Simulation summary

With GAM, we obtain for a neutral H vacancy (2-fold site) in K2AlH5 (P4/mmm) (32-atom cell, from the pure elements) (remark: doubtful: it includes the strain energy of another functional's geometry) a formation enthalpy of 1.12 eV.
Calculations on a neutral vacant N site (Va_N) (next to 1 In, 4 Sc and 1 Y) in tetragonal Y2Sc5InN8 (P4/mmm, #123) (32-atom supercell, referenced to the pure elements) with LDA (remark: doubtful: it includes the strain energy of another functional's geometry) yield a formation enthalpy of 3.59 eV.